First-principles data

Calculations on Ba6SiGeO10 in #121 with GGA-PBE yield an excess enthalpy over a mechanical mixture of I4/mcm Ba3GeO5 and I4/mcm Ba3SiO5 of 2.496 meV/atom.